Simulation summary

scalar-relativistic MP2 gives a pair of neutral Zr and Lu atoms in vacuum (zero of energy at infinitely separated atoms, lowest electronic state obtained) (remark: not checked against measurements; far from CCSD(T), as second order isn't enough) an interaction energy at a separation of 1.5 Å of 20.39 eV and an interaction energy at a separation of 1.6 Å of 12.17 eV.

HSE06 on r2SCAN+rVV10 geometries predicts that antipolar orthorhombic (Pbca) Hf0.5Zr0.5O2 with Al on 12.5% of the cation sites, Ce on 6.25% of the cation sites and compensating vacancies on 3.12% of the O sites (stress-free, one quasi-random Hf13Zr13Al4Ce2O62 cell) (remark: not checked against measurements) has an energy referenced to the polar Pca21 structure of 7.6 meV per formula unit.

ωB97M-V//ωB97X-D3(BJ) predicts that the reaction of SiCl4 with H2O2 to form SiCl3OOH and HCl in the gas phase (remark: this method missed its lab check on activation energies) has an activation enthalpy at 298 K relative to the separated reactants on the singlet surface of 97.7 kJ/mol.

r2SCAN predicts that a Zn atom (bonded to 4 O; 2.65 Å from the defect) at an O vacancy holding one H (charge -1; as H on metal; the missing O was bonded to 1 Ga and 2 Zn; nearest metals Zn at 1.6 Å, Ga at 1.6 Å, Zn at 2.2 Å, Zn at 2.6 Å and In at 3.3 Å) in a-InGaZnO (In:Ga:Zn = 2:1:1) (remark: not checked against measurements; a learned potential made the glass; the structure isn't a minimum in HSE06; it may ionize in a larger cell; metals trap two of the electrons, and in HSE06 such forms are almost never as stable as charge +1; without the cell's charged background, about 0.2 eV higher per unit of positive charge; with the core hole its sign may differ) has an initial-state chemical shift of the Zn 1s binding energy from its mean in the defect-free film of -0.10 eV and an initial-state Zn 1s core-level binding energy shift relative to the same atom in the defect-free structure of 0.20 eV.

r2SCAN+rVV10 predicts that the SnS-type phase of monolayer SnS (ε_biaxial = +2%, optimised from a polar initial guess) (remark: not checked against measurements) has a valence band edge Ev at the zone centre relative to the vacuum above the top surface of -5.048 eV and a conduction band minimum at 0.80 of the way along Γ–Y relative to the top vacuum level of -3.050 eV.

r2SCAN+rVV10//rev-vdW-DF2 predicts that the reaction SiHI2* → SiHI* + I* on Co/Si-terminated CoSi(100) (remark: not checked against measurements; a bond is so stretched that an adsorbate may be little more than its pieces; the slab's lower magnetic state isn't used) has a surface reaction energy ΔE, each adsorbate in its own cell of 0.04 eV.

ωB97X-D3(BJ) predicts that gaseous AgCl(PMe3) (name: chloro(trimethylphosphine)silver) has a d(Ag–Cl) of 2.294 Å, a d(Ag–P) of 2.319 Å and a Cl–Ag–P angle of 180 degrees.

HSE06-D3(BJ)//r2SCAN+rVV10 gives the reaction SiH2Cl2(g) + H* → SiHCl2* + H2(g) (exchange with a surface group; the two bonds swap partners) at a surface Ge atom on H-passivated Ge(110) (1.36 nm² simulation cell) (remark: not checked against measurements) an adsorption energy before reaction (negative if bound) of -0.33 eV, a reaction energy from separated reactants to separated products of -0.50 eV, an energy change from separated reactants to products still adsorbed on the surface of -0.56 eV and a ΔE_des of the gaseous product of 0.06 eV.

LAK on r2SCAN geometries gives an O atom (bonded to 1 In, 1 Ga and 2 Zn; 3.76 Å from the defect) at an O vacancy (charge +2; the missing O was bonded to 2 In and 1 Zn; nearest metals Zn at 2.0 Å, In at 2.5 Å, In at 2.6 Å, Zn at 2.8 Å and Zn at 3.0 Å) in amorphous InGaZnO4 (cooled at 270 K/ps) (remark: such values missed their lab check; a learned potential made the glass; includes a lasting rearrangement of the glass; the sign means little, as η is near 1) a ¹⁷O quadrupole coupling constant (C_Q) of -3.04 MHz.

HSE06 on r2SCAN+rVV10 geometries predicts that a free-standing (110) film of 4 cation layers cut from rutile (P42/mnm) TiO2 (at -2% biaxial strain, bare) (remark: not checked against measurements; these methods wrongly put other TiO2 phases below rutile) has an energy relative to the bulk rutile (P42/mnm) phase without strain of 155.8 meV per cation and an energy of the equally strained crystal that it was cut from relative to the bulk rutile (P42/mnm) phase without strain of 43.1 meV per cation.

rev-vdW-DF2 gives H scission step AlH3(N(CH3)3)* → AlH2(N(CH3)3)* + H* on the Al termination of Al3Ti(110) (remark: this method puts whole depositions too far uphill) a surface reaction energy ΔE, each adsorbate in its own cell of -0.16 eV.

B2GP-PLYP-D3(BJ)//ωB97X-D3(BJ) gives the gas-phase dissociative electron attachment e⁻ + In(vinyl)3 → In(vinyl)2 + C2H3⁻ (remark: not checked against measurements) a reaction threshold energy from thermochemistry at 0 K of 2.49 eV.

PBEsol on HSE06 geometries predicts that As at a substitutional site (AsC) in cubic diamond (carbon) (charge 0, spin 1/2, about C3v symmetry, nucleus: As with 4 C at 1.77 to 1.79 Å, part of the defect and with the most spin) (remark: the cell is far too small for this state; the isotropic part lacks core polarization; in a test radical the isotropic part was over 25% off the all-electron value) has a ⁷⁵As isotropic hyperfine coupling constant a_iso of 3.08 MHz and an axial component T of the As-75 hyperfine tensor (A∥ = a_iso + 2T) of 24.5 MHz.

ωB97M-V//ωB97X-D3(BJ) predicts that the gas-phase dissociative ionization e⁻ + ZrCl3(NHtBu) → ZrCl3 + NHtBu⁺ (rearranged) + 2 e⁻ (remark: not checked against measurements) has a reaction threshold energy from thermochemistry at 0 K of 9.06 eV.

transition-state theory with Eckart tunneling on r2SCAN-D4//ωB97X-D3(BJ) predicts that the reaction of SiH2I2 with HCl to form SiH2ClI and HI in the gas phase (remark: the same calculation in ωB97M-V missed its lab check on rates) has a log₁₀ of the rate coefficient in cm³ molecule⁻¹ s⁻¹ at 100 °C in the high-pressure limit of -31.1, a log₁₀ of the rate coefficient in cm³ molecule⁻¹ s⁻¹ at 200 °C in the high-pressure limit of -27.2, a log₁₀ of the rate coefficient in cm³ molecule⁻¹ s⁻¹ at 300 °C in the high-pressure limit of -24.6 and a log₁₀ of the rate coefficient in cm³ molecule⁻¹ s⁻¹ at 400 °C in the high-pressure limit of -22.8.

transition-state theory on r2SCAN+rVV10 gives the reaction Ru(dmbd)(CO)3 → RuC9H10O3* (in which its C bonds to the surface's N; Ru(dmbd)(CO)3 = tricarbonyl(2,3-dimethylbutadiene)ruthenium) on clean TiN(100) (1.16 nm² supercell, gas pressure 10 Pa) (remark: this method missed its lab check on sticking probabilities) a log10 of the first-order pre-exponential factor for reaction of the adsorbed species in s⁻¹ at 250 °C of 13.1 and a log10 of the rate constant from the adsorbed state in s⁻¹ at 250 °C of 6.4.

ωB97X-D3(BJ) predicts that the gas-phase ligand exchange SiCl4 + Al(CH3)3 → SiCl3CH3 + Al(CH3)2Cl has a ΔSr(T = 298 K, P = 1 bar) of 13.8 J/(mol K) and a reaction zero-point energy change ΔE_ZPE of 5.2 kJ/mol.

PBEsol + SOC + Landauer transport gives the fcc Ir(111)/Ta-terminated NaCl-type TaN(111) (3 atomic layers)/fcc Ir(111) stack (stack listed bottom to top, 4:3:4 surface unit cells, maximum strain 0.7%, twist between close-packed rows of successive crystals 30° then 30°, leads aligned) (remark: the same calculation in r2SCAN missed its lab check on sharp joins of pure metals; an idealized interface) a RA product of 0.949 fΩ m², an average reflection probability R of 63.4 % and a Landauer G/A of 0.6687 ×10¹⁵ S/m².

transition-state theory on r2SCAN+rVV10 gives the reaction C3H8(g) → CH(CH3)2* + H* (dissociative adsorption; CH(CH3)2 goes to the Al rest atom and H to the Al adatom) at an adatom and the nearest rest atom (bare Al and bare Al) on clean AlN(0001)-(2×2) with Al adatoms (1.00 nm² simulation cell) (remark: this method missed its lab check on barriers) a common logarithm of the barrier-crossing frequency per free site, in s⁻¹, from the gas at 1 Torr and 1100 °C of -0.4, a common logarithm of the barrier-crossing frequency per free site, in s⁻¹, from the gas at 1 Torr and 1350 °C of 0.1 and a common logarithm of the barrier-crossing frequency per free site, in s⁻¹, from the gas at 1 Torr and 1600 °C of 0.5.

LDA predicts that Ti-doped wurtzite GaN with Ti on 12.5% of cation sites and charge-compensating vacancies on 4.17% of cation sites (0 GPa, Ga40Ti6N48 quasirandom supercell, single configuration, one polar domain) (remark: not checked against measurements) has an elastic constant C11 of 316 GPa, an elastic constant C12 of 132 GPa, an elastic constant C13 of 104 GPa, an elastic constant C33 of 319 GPa and an elastic constant C44 of 81 GPa.

optB88-vdW//r2SCAN+rVV10 gives the reaction N-H* + HfCl4 → N-HfCl3* + HCl at a full inhibitor layer of pivalic acid (bound by tBuCOOH + NH2* → C5H9O2* + NH3; 3.4 per nm²), less one molecule per cell, on amorphous Si3N4 with surface densities of 4.3 NH2 and 4.3 NH per nm² (1.16 nm² periodic slab model) (remark: not checked against measurements; its edge-sharing tetrahedra may be unusually reactive; one patch of a glass that a learned potential made; the slab has a lower form) a reaction energy from the separated reactants to the separated products of 0.42 eV.

PBEsol gives the ⟨a⟩-type edge dislocation on the prismatic plane of hexagonal ruthenium metal [P6_3/mmc] (b = 1/3⟨11-20⟩, line direction [0001], slip plane (1-100), dislocation dipole with 21 Å core separation) (remark: not checked against measurements) a dislocation line energy (core + elastic) of 2.255 eV/Å, a prelogarithmic energy factor of 1.010 eV/Å and a dislocation formation volume per unit length of 3.8 Å³/Å.

LDA predicts that Be and Zr co-doped wurtzite AlN (12.5% and 12.5% of cation sites, respectively) (0 GPa, Al36Be6Zr6N48 quasirandom supercell, single configuration, one polar domain) (remark: the same calculation in r2SCAN+rVV10 missed its lab check; linear only in small strains; functionals disagree widely) has a piezoelectric coefficient d33 of 14.2 pm/V and an effective d33,f of a film clamped by its substrate, along c of 9.00 pm/V.

scalar-relativistic PBE0 gives a pair of neutral Ti and Cs atoms in vacuum (lowest state found, head-on (180° c.m. scattering), c.m. energies) (remark: not checked against measurements) a distance of closest approach at 1 eV of 2.315 Å, a distance of closest approach at 3 eV of 2.067 Å, a distance of closest approach at 10 eV of 1.768 Å, a distance of closest approach at 30 eV of 1.477 Å, a distance of closest approach at 100 eV of 1.152 Å and a distance of closest approach at 300 eV of 0.877 Å.

r2SCAN-D4/SMD//B3LYP-D4 with 12 explicit outer waters predicts that the aqueous equilibrium [Co(H2O)6]³⁺ + C6H5O7³⁻ ⇌ [Co(C6H5O7)(H2O)3] + 3 H2O (ligand, in any protonation state: citrate) (remark: the same calculation in ωB97M-V/SMD missed its lab check; the method's mean absolute error on like measurements is 1.9 log units) has a lg K for complex formation at 25 °C of 26.1.

DD-r2SCAN predicts that a missing O atom (VO) in monoclinic hafnium dioxide [P2_1/c] (oxygen site having 4 hafnium neighbours, mean distance 2.20 Å, excess of spin-up over spin-down worth 1 μB at charge +1 and 0 μB at charge 0, charge +1 relaxed to a metastable form) (remark: such barriers missed their lab check, and real ones can be far lower) has a classical electron trapping barrier from configuration-coordinate potential energy curves, defect charge +1 before capture of 0.50 eV and an electron capture barrier from Marcus theory (initial charge state +1) of 0.46 eV.

PBE0-D3(BJ) gives gaseous Cu(dmp) (dmp: 3-dimethylaminopropyl) a d_Cu-C (central atom-ligand bond) of 1.921 Å, a d_Cu-N (central atom-ligand bond) of 2.207 Å, an intrinsic atomic orbital charge on the central Cu of 0.41 e and a QTAIM atomic charge q(Cu) at the central atom of 0.30 e.

BEEF-vdW on rev-vdW-DF2 geometries gives an ordered monolayer of the phosphonic acid C18H39O3P (R-PO(OH)2 → RPO3* + H2, R = octadecyl) on bare Cu(100) (5.26 molecules per nm², 2 per cell) (remark: not checked against measurements) an average reaction energy per adsorbate (uncoated surface and gas as reference, negative = favourable) of -0.68 eV and a bare-surface work function Φ0 of 4.74 eV.

r2SCAN gives a B-on-Si substitution (BSi) in 4H-carborundum [P6_3mc] (4H polytype, charge -1, C3v symmetry, atom: the defect's B, with 4 C as neighbours) a highest local vibrational mode (LVM) frequency with only this atom allowed to move of 620 cm-1, a middle principal Einstein frequency of the atom with the rest of the lattice held fixed of 617 cm-1 and a ν̃_E (softest axis, all other atoms fixed) of 602 cm-1.

transition-state theory on HSE06-D3(BJ)//r2SCAN+rVV10 predicts that bis(ethylcyclopentadienyl)ruthenium adsorbed on a full inhibitor layer of butylphosphonic acid (bound by BuPO3H2 + H* → PC4H10O3* + H2; 5.1 per nm²) on H-passivated Si(100)-2×1 with each dimer atom bonded to one H (1.18 nm² periodic slab model) (remark: not checked against measurements; with estimated vibrations) has a log10 of the first-order rate constant for molecular desorption in s⁻¹ at 150 °C of 12.3.

transition-state theory on rev-vdW-DF2//r2SCAN+rVV10 gives the reaction Ru(PhEt)(Et-chd·H)* + H2 → RuH(PhEt)* + Et-chd·H2 on Cu2O(100) with 5.6 bridging OH per nm² (a model of copper's native oxide), carrying the product of O-H* + Ru(PhEt)(Et-chd) → O-Ru(PhEt)(Et-chd·H)* (1.43 nm² supercell, gas pressure 10 Pa) (remark: not checked against measurements; a lower path may exist; a spin crossing wasn't calculated; an unconfirmed saddle; its electronic state is in doubt; the path was followed in a higher electronic state; the saddle may be that of another motion; with estimated vibrations) a log10 of the rate constant from the adsorbed state in s⁻¹ at 250 °C of 1.3.

r2SCAN+rVV10 gives Co adatom on a free-standing 1T-HfSe2 monolayer containing a single top-layer Se vacancy (adsorbed from above) (remark: the spin state depends on the k-mesh) a Hirshfeld magnetic moment of Co of 2.00 μ_B and a net magnetic moment (spin) of 1 μ_B.